DFT results

Calculations on antimony at the tellurium position in MoWSe3Te (P-3m1) (1 in 8) with r²SCAN+rVV10 yield a ΔE_sub of 1.20 eV. With DFT (PBEsol), we obtain for Te substituting for S in BaMgS2O8 (R-3) (1 in 8) a ΔE_sub of 4.14 eV. With r2SCAN meta-GGA, we obtain for zinc at the silicon position in TaMn2Si (tantalum manganese silicide) (Fm-3m) (1 in 8) a ΔE_sub of 1.62 eV. Calculations on Mn substituting for Cu in CuSbTe (Pnma) (1 in 8) with r2SCAN meta-GGA (remark: doubtful) yield a ΔE_sub of 0.00 eV. With MACE-MPA-0 (machine-learned potential), we obtain for selenium at the oxygen position (site 1 of 2) in YbK2CsP2O8 (P-3m1) (1 in 16) a ΔE_sub of 2.51 eV. With DFT-LDA, we obtain for Zn substituting for Si in Ir2Si (Pnma) (1 in 8) (remark: doubtful: it includes the strain energy of another functional's geometry) a ΔE_sub of 1.52 eV. With DFT (PBEsol), we obtain for iridium at the platinum position in intermetallic Sr6PtNi (P-31c) (1 in 4) a ΔE_sub of 1.53 eV. With r²SCAN+rVV10, we obtain for lithium at the tin position in SnSb2Te4 (R-3m) (1 in 4) a ΔE_sub of -1.16 eV. Calculations on germanium at the aluminum position in intermetallic LiHfPtAl (F-43m) (1 in 8) with DFT (PBEsol) yield a ΔE_sub of 1.29 eV. Calculations on thallium at the mercury position in mercuric oxide (P3_221) (1 in 12) with BEEF-vdW (remark: doubtful: it includes the strain energy of another functional's geometry) yield a ΔE_sub of -0.57 eV. Calculations on palladium at the platinum position (site 2 of 4) in Ca2HfPt7P3 (calcium hafnium platinum phosphide) (F222) (1 in 14) with TM (remark: doubtful: it includes the strain energy of another functional's geometry) yield a ΔE_sub of 0.22 eV. With r2SCAN meta-GGA, we obtain for Ag substituting for Pd in Pd2Sn3 (P63/mmc) (1 in 12) a ΔE_sub of 1.37 eV.